Calculations on Zr4SnS7Se3 in P3m1 with GW (G₀W₀@PBEsol) yield a theoretical Eg of 1.2 eV.

With GW (G₀W₀@r2SCAN), we obtain for SrVAlS4 in P4/nbm a theoretical Eg of 1.9 eV.

Calculations on C11H17NSe3 in P1 with rVV10 yield a theoretical Eg of 2.4 eV.

Calculations on Bi2S2Se in R3m with vdW-DF yield a theoretical Eg of 0.8 eV.